DFT results

## Si5Ge3Sn2 in Cm, +0.75% uniaxial strain along [001]
SevenNet-0 (machine-learned potential) results
E_strain: 0.230 meV per atom
tension-positive uniaxial stress: 0.418 GPa

## zirconium silicon telluride (ZrSiTe), 2D sheet, +3% uniaxial strain along a shortest lattice vector, other dimensions held
CHGNet 0.3.0 (machine-learned potential) results
E_strain: 7.638 meV per atom
σ2D (uniaxial, tensile positive): 3.324 N/m